Calculated properties

crystal, space group, system, experiment, theory, remark, CBM effective mass [m0]
LiAlO2, P6_3/mmc, -, -, WC, -, 0.47
C10H8N2, P2_1/c, pressure: 3 GPa, -, r2SCAN+D3(BJ), -, 3.30
ordered WSe0.25Te1.75, Pm, +0.8% uniaxial deformation along [100], -, rev-vdW-DF2, -, 0.50
KCN, R3m, -, -, r2SCAN meta-GGA, -, 0.93
willemite-II Si3N4, I-43d, -, "Si3N4 (amorphous): electron mass 0.5 m_e (film, approximate value)", DFT-LDA, -, 0.60
C7H8O2Te, P-1, -, -, HISS+SOC, -, 2.12
ilmenite-type ZnSnO3, R-3, "uniaxial ε_[0001] = -3%, ε⊥ = 0", -, TASK, -, 0.27
La3CuZrS7, P63, -, -, r2SCAN+SOC, -, 0.77
Cu2GaInO4, P-3m1, -, -, LDA+U, -, 0.41
BaAu2SiSe4, I222, -, -, optB88-vdW, -, 0.25
NaLiTiTeO6, R3, -, -, mBJ, doubtful, 1.93
Mg2MnCdSeTe3, Pm, -, -, DFT (PBEsol), not the ground state; doubtful, 0.13